DFT results

compound  symmetry  method  result
Hf₂Zr  I4/mmm  r2SCAN meta-GGA  L* 77; color coordinate a* 4; CIELAB b* (+ yellow, − blue) 4; C* (CIELAB color) 5
Na3Li3V2F12  R-3c  r²SCAN+U  average net Bader charge per Na atom 0.91 e; average net Bader charge per Li atom 0.91 e; average net Bader charge per V atom 2.12 e; average net Bader charge per F atom -0.81 e
CdKSbTe₃  P2₁/m  r²SCAN+rVV10  n(K 3p) per atom summed over filled states 6.0; centroid of the occupied K 3p PDOS (E_VBM = 0) -14.09 eV; n(Cd 4d) per atom summed over filled states 10; centroid of the occupied Cd 4d PDOS (E_VBM = 0) -8.51 eV; n(Sb 5s) per atom summed over filled states 1.9; centroid of the occupied Sb 5s PDOS (E_VBM = 0) -8.36 eV
BaPdSr₄  C2/c  r2SCAN meta-GGA  principal component of the electric field gradient at the barium site -1.10 ×10²¹ V/m²; Ba-site field-gradient asymmetry parameter 0.00; magnitude of e²qQ/h at the Ba site 6.29 MHz; highest pure quadrupole resonance frequency of barium 3.14 MHz; principal component of the electric field gradient at the palladium site -1.52 ×10²¹ V/m²; Pd-site field-gradient asymmetry parameter 0.61
Nb₃Pt₂V₃  Pmm2  r2SCAN meta-GGA  N(EF) including spin-orbit coupling 0.79 per eV per atom; cohesive energy with SOC 5.86 eV atom⁻¹
KEuCu2F8  I422  r²SCAN shifted to the HSE06 gap  direct absorption onset at α = 1 μm⁻¹ 4.07 eV; calculated onset energy in excess of the band gap Eg 0.05 eV; direct absorption onset at α = 10 μm⁻¹ 4.07 eV; α_direct at λ = 589 nm 0.00 per μm; photovoltaic efficiency limit of a 0.5 μm film from direct optical transitions 0.0 %
Al₃CrMg₂S₈  R3̄m  r2SCAN meta-GGA  B/G 2.22; longitudinal speed of sound 7.12 km s⁻¹; vt 3.78 km s⁻¹; average sound velocity 4.22 km s⁻¹; Debye characteristic temperature 472 K; minimum lattice thermal conductivity 1.2 W/mK
Ca2ScNi9  R-3m  r2SCAN meta-GGA  n(Sc 3d) per atom summed over filled states 1.8; Sc 3d-band center vs. EF (occupied states) -2.47 eV; n(Ni 3d) per atom summed over filled states 8.9; Ni 3d-band center vs. EF (occupied states) -1.93 eV